Formula & Space group & System & Method & Remark & Result \\
\hline
ReO$_{3}$ + F channel of gas-phase ReO$_{3}$F dissociation & - & - & ωB97M-V//ωB97X-D3(BJ) & not checked against measurements & bond dissociation energy at 0 K 5.35 eV \\
isolated slab with 7 metal-atom layers built from bulk Fm-3m HfO$_{2}$ in the (110) orientation & - & both faces clean, not allowed to lower its symmetry & HSE06 on r2SCAN+rVV10 geometries & this method missed its lab check; keeps its phase only while its symmetry is held; the k-mesh can miss a band edge & ionisation energy (from the bulk band edge, mean of both faces) 6.22 eV \\
In-Ga-Zn oxide (amorphous, 1:1:4 metal atomic ratio) & - & O atom (bonded to 1 In, 1 Ga and 1 Zn; 3.73 Å from the defect) at an O vacancy (charge 0; the missing O was bonded to 1 In, 1 Ga and 1 Zn; nearest metals In at 1.9 Å, Zn at 2.0 Å, Ga at 2.0 Å, Zn at 3.2 Å and Zn at 3.3 Å) & HSE06 on r2SCAN geometries & such values missed their lab check; a learned potential made the glass; it may ionize in a larger cell & quadrupole coupling C_Q of ¹⁷O 5.39 MHz \\
amorphous SiO$_{2}$ with 4.1×10¹⁴ OH/cm² & - & reaction O-H* + HfCpCl3 → O-Hf(C5H5)Cl2* + HCl (HfCpCl3 = trichloro(cyclopentadienyl)hafnium) at a full inhibitor layer of (dimethylamino)trimethylsilane (bound by SiMe3(NMe2) + H* → SiC3H9* + C2H7N; 2.8 per nm²), less one molecule per cell,, 1.45 nm² surface unit cell, gas-phase pressure of 10 Pa & transition-state theory on ωB97M-V//r2SCAN+rVV10 & not checked against measurements; one patch of a glass that a learned potential made; the slab has a lower form; with estimated vibrations & log10 of the net rate per site in s⁻¹, ignoring competing reactions (150 °C) -0.9; log10 of the net rate per site in s⁻¹, ignoring competing reactions (250 °C) -1.1; log10 of the net rate per site in s⁻¹, ignoring competing reactions (350 °C) -1.2 \\
(Sc_Al, V_N) defect pair at the 180° domain wall parallel to (10$\bar{1}$0) in hexagonal wurtzite AlN & - & zigzag IDB*, defect charge +1 e, positions (0.333, 0.667, 0) and (0.667, 0.333, 0) in fractions of the non-polar parent unit cell, 1 defect/93 Å² of domain wall, wall constrained to stay flat while moving & r2SCAN+rVV10 & not checked against measurements; uncorrected for its images' field, which can attract the wall & barrier for the wall to step through the defect (easier direction) 2.278 eV; barrier for the wall to step through the defect (harder direction) 2.377 eV; highest overall climb for the wall to pass the defect (easier direction) 3.373 eV; highest overall climb for the wall to pass the defect (harder direction) 3.397 eV \\
Σ33 (441)[1$\bar{1}$0] STGB in FCC Au & - & - & RPBE & the same calculation in r2SCAN missed its lab check & grain boundary energy 0.301 J/m² \\
(112) slab of tetragonal MoSi$_{2}$ with one P atom substituted at the Mo site 3.1 Å below its Si-terminated surface & - & - & RPBE on rescaled rev-vdW-DF2 geometries & the same calculation in rev-vdW-DF2 missed its lab check on pure metals; metastable, as a structure with a displaced host atom lies lower & substitution energy (P taken from gaseous PH3 minus 3/2 H2, Mo returned to solid Mo) 3.90 eV; segregation energy (from the like site 5.0 Å deep, negative if this site is favored) -0.73 eV \\
reaction 3 Rh(CH2CHCH2)3(g) + 4 SiH3CH3(g) → Rh3Si4(s) + 31/3 CH3CHCH2(g) + 7/2 H2(g) & - & - & rev-vdW-DF2 & this method missed its lab check, putting depositions too far uphill & electronic reaction energy -8.67 eV; reaction free energy with each gas at 1 bar (200 °C) -13.67 eV; reaction free energy with each gas at 1 bar (300 °C) -14.72 eV; reaction free energy with each gas at 1 bar (400 °C) -15.77 eV \\
GeIrY & #62 & structure optimized with r2SCAN, axes chosen so that c > a > b & PBEsol + Boltzmann transport with a constant mean free path & the same calculation in r2SCAN missed its lab check; the mean Hall coefficient's sign depends on the scattering that is assumed & ordinary weak-field Hall coefficient at 295 K (negative if electron-like) (field along a) 4.15 ×10⁻¹⁰ m³/C; ordinary weak-field Hall coefficient at 295 K (negative if electron-like) (field along b) 2.04 ×10⁻¹⁰ m³/C; ordinary weak-field Hall coefficient at 295 K (negative if electron-like) (field along c) -7.22 ×10⁻¹⁰ m³/C; ordinary weak-field Hall coefficient at 295 K (negative if electron-like) (averaged over directions) -0.346 ×10⁻¹⁰ m³/C \\
H:Si$_{0.5}$Ge$_{0.5}$(100)-(2×1) with both atoms of every dimer singly H-terminated & - & surface Si atom (bonded to H, Si and Ge, and to C of the adsorbate; level with the adsorbate-free surface's top heavy atom) beside reacted ZnEt2 (split into C2H5Zn (on Ge) and C2H5 (on Si)), surface concentration Γ = 0.82 nm⁻² & r2SCAN on r2SCAN+rVV10 geometries & one random arrangement of the alloy; other products may be lower & Bader charge of Si (ground state) 1.43 e; Bader charge of Si (with the core hole, counting its charge) 0.26 e \\
clean Cu(110) surface after uptake of 5.6 H atoms/nm² & - & reaction 1/2 H2(g) → H(surface), 0.72 nm² slab cell & RPBE//r2SCAN+rVV10 & r2SCAN+rVV10 missed its lab check & mean reaction energy (from zero up to this coverage) -0.01 eV; mean reaction energy (from 2.8 per nm² up to this coverage) -0.04 eV \\
the reaction Ir(CO)2* → Ir(CO)* + CO* on Ir(111) & - & - & harmonic transition-state theory on r2SCAN+rVV10//rev-vdW-DF2 & the same calculation in rev-vdW-DF2 missed its lab check on barriers & log10 of the forward rate constant in s⁻¹ (200 °C) 10.0; log10 of the forward rate constant in s⁻¹ (300 °C) 10.4; log10 of the forward rate constant in s⁻¹ (400 °C) 10.7; log10 of the backward rate constant in s⁻¹ (300 °C, per site at unit coverages) 9.5 \\
gaseous SiF3(NEt2)⁻ & - & doublet, anion of: (diethylamino)trifluorosilane & ωB97X-D3(BJ) & the ion is at best metastable & highest Hirshfeld spin population on one F atom 0.10; Hirshfeld spin population on the diethylamido ligand 0.07 \\
Si(100)(2×1)-H (one H atop each dimer atom) with 5.1 Br per nm² substituted for H & - & 1.18 nm² slab cell & r2SCAN+rVV10 & this method missed its lab check on level shifts & highest occupied level of the slab (relative to vacuum) -5.91 eV; lowest unoccupied level of the slab (relative to vacuum) -4.57 eV \\
surface reaction MoON(ads) → MoN(ads) + O(ads) on the Mo/N-terminated (001) plane of β-Mo$_{2}$N & - & - & optB88-vdW//rev-vdW-DF2 & this method puts whole depositions too far uphill & reaction energy (each species adsorbed separately) 0.82 eV \\
native cobalt oxide, modelled as wurtzite CoO(0001) with 5.7 bridging OH/nm² & - & tricarbonyl(2,3-dimethylbutadiene)ruthenium adsorbed, 1.40 nm² surface unit cell, gas-phase pressure of 10 Pa & transition-state theory on optB88-vdW//r2SCAN+rVV10 & not checked against measurements; this method nearly closes the oxide's gap & log10 of the equilibrium fractional coverage by the intact molecule, ignoring reactions (250 °C) -7.4 \\
adsorbate-free, TiO$_{2}$-terminated (001) slab of tetragonal SrTiO$_{3}$ & - & etch step *TiF + HF(g) → *TiF-F + H (on 1 O) (HF splitting its H-F bond; once the site has reacted with 1 HF), 1.21 nm² slab cell & transition-state theory on RPBE//r2SCAN+rVV10 & not checked against measurements; a barrierless path may exist; a higher saddle may lie on the way; a lower path may exist; a surface atom is also pulled from its site & log10 of the rate of crossing the barrier in s⁻¹ (from the gas at 1 Torr, per free site, 250 °C) -1.5; log10 of the rate of crossing the barrier in s⁻¹ (from the gas at 1 Torr, per free site, 600 °C) -0.1; log10 of the rate constant of crossing the barrier in s⁻¹ (from the adsorbed state, 25 °C) -0.1; log10 of the rate constant of crossing the barrier in s⁻¹ (from the adsorbed state, 250 °C) 5.4; log10 of the rate constant of crossing the barrier in s⁻¹ (from the adsorbed state, 600 °C) 8.3 \\
Ga–As bond cleavage in Ga(OH)$_{2}$(H$_{2}$O)-AsH$_{2}$ (a cluster model of GaAs) by H$_{3}$PO$_{4}$ in aqueous solution & - & no further explicit waters, etchant at 1 mol/L, a path on which the metal first binds the new group & LC-ωPBE-D3(BJ)/SMD//B3LYP-D4 & this method missed its lab check; the change with temperature is unreliable; the metal has fewer neighbors than in many solids, so may react far more easily than its film; the metal may hold too few waters; ωB97M-V's barriers on metals are below measured ones & log10 of the Eyring rate per bond in s⁻¹ (80 °C, 1 mol/L of etchant) 4.3; log10 of the Eyring rate per bond in s⁻¹ (160 °C, 1 mol/L of etchant) 5.9 \\
gaseous SiF3(SMe) & - & name: trifluoro(methanethiolato)silane & ωB97M-V//ωB97X-D3(BJ) & - & change in the cation's energy on relaxing from the neutral's geometry -0.43 eV \\
SiCl4 adsorbed on GaN(0001), with H on three in four of the top Ga atoms & - & non-dissociative adsorption, θ = 0.95 nm⁻² & ωB97M-V//r2SCAN+rVV10 & not checked against measurements; the slab has an unscreened polarization field; at best metastable, as a reacted form is lower in r2SCAN+rVV10; a bond of the surface opens & adsorption energy (negative if bound) -0.88 eV \\
CO$_{2}$ adsorbed on 4H-SiC(0001) with monolayer H termination of the top Si atoms & - & non-dissociative adsorption, θ = 1.02 nm⁻² & RPBE-D3//r2SCAN+rVV10 & not checked against measurements & adsorption energy (negative if bound) -0.14 eV \\
gas-phase reaction Hf(N(CH3)2)4 + cyclo[CH2SiH2CH2SiH2] → Hf(CH2SiH2CH2SiH2N(CH3)2)(N(CH3)2)3 & - & second reactant: a molecular model of a carbosilane ring of two Si; surface modeled: a low-k organosilicate & ωB97M-V//ωB97X-D3(BJ) & not checked against measurements; the new group bends back onto the metal, which a surface may not allow & reaction enthalpy at 298 K -87.8 kJ/mol; Gibbs energy of reaction at 100 °C and 1 bar -8.7 kJ/mol; Gibbs energy of reaction at 200 °C and 1 bar 11.6 kJ/mol; Gibbs energy of reaction at 300 °C and 1 bar 31.6 kJ/mol; Gibbs energy of reaction at 400 °C and 1 bar 51.2 kJ/mol \\
gas-phase dissociation BMeCl2 → BMeCl + Cl & - & - & CCSD(T)//ωB97X-D3(BJ) & not checked against measurements & bond dissociation energy at 0 K 5.18 eV \\
gaseous V(OH)2 & - & name: dihydroxovanadium & r2SCAN-D4//ωB97X-D3(BJ) & not checked against measurements; a ground state's spin is unsure & adiabatic electron affinity 0.09 eV; anion vertical detachment energy 0.08 eV \\
an isolated pair of neutral S and Sn atoms & - & lowest electronic state found, relative to the separate atoms & scalar-relativistic r2SCAN & not checked against measurements & interaction energy (0.25 Å apart) 8461.9 eV; interaction energy (0.3 Å apart) 5649.0 eV; interaction energy (0.35 Å apart) 3888.3 eV; interaction energy (0.4 Å apart) 2727.6 eV; interaction energy (0.45 Å apart) 1971.9 eV; interaction energy (0.5 Å apart) 1465.3 eV \\
N-for-O substitution in amorphous Ga-Zn oxide with 1 Ga to every 5 Zn & - & O site originally coordinated by Ga (1.80 Å) and two Zn (1.89 and 1.98 Å) & HISS & a learned potential made the glass; not checked against measurements, and a related check on crystals missed; one site in one model & transition level below conduction band (+1/-1) 1.16 eV; transition level above valence band (+1/-1) 2.23 eV \\
Ru(dmbd)(CO)2 adsorbed on Ru(0001) & - & dmbd: 2,3-dimethylbutadiene & RPBE//rev-vdW-DF2 & the same calculation in rev-vdW-DF2 missed its lab check & formation energy (against Ru(s), CH4(g), H2O(g) and H2(g)) 9.25 eV \\
polar orthorhombic (Pca21) ZrO$_{2}$ with Nd on 12.5% of the cation sites and compensating vacancies on 3.12% of the O sites & - & no applied stress, one SQS realization with cell contents Zr$_{28}$Nd$_{4}$O$_{62}$ & r2SCAN+rVV10 & the polar phase is strongly distorted & mean static permittivity (at fixed strain) 30.4; static permittivity along the long axis a (at fixed strain) 23.2; static permittivity along b (at fixed strain) 30.6; static permittivity along the polar axis c (at fixed strain) 37.5 \\
the reaction Ta(N(CH3)2)5* → Ta(N(CH3)2)4* + N(CH3)2* on N-terminated ε-TaN(10-11) & - & - & r2SCAN+rVV10//rev-vdW-DF2 & this method puts whole depositions too far uphill & reaction energy (each species adsorbed separately) -2.53 eV \\
2H-MoSe$_{2}$ & - & C on the Se site (CSe) & HSE06 hybrid DFT & - & zero phonon line (hole capture at charge -1) 0.82 eV; relaxation energy (hole capture at charge -1) 0.07 eV; emission peak if radiative (hole capture at charge -1) 0.75 eV; emission width at 300 K (hole capture at charge -1) 0.14 eV \\
InGaZnO$_{4}$ in the amorphous state & - & O atom (bonded to 2 Ga and 1 Zn; 3.81 Å from the defect) at interstitial H (charge -1; as H on metal; nearest metals In at 1.9 Å, In at 2.2 Å, Ga at 2.6 Å, Ga at 2.6 Å and Zn at 2.8 Å) & LAK on r2SCAN geometries & such values missed their lab check; a learned potential made the glass; usually not the lowest form at this charge & quadrupole coupling C_Q of ¹⁷O 4.77 MHz \\
S interstitial inside the layer of free-standing monolayer 1T-PtS$_{2}$ & - & - & r2SCAN+rVV10 + SOC & the same atoms are lower as another defect; such values missed their lab check & transition level above valence band (+2/+1) -0.65 eV; transition level below conduction band (+2/+1) 2.66 eV; transition level relative to the vacuum level (+2/+1) -7.25 eV; transition level above valence band (+1/0) 0.36 eV; transition level below conduction band (+1/0) 1.65 eV; transition level relative to the vacuum level (+1/0) -6.24 eV \\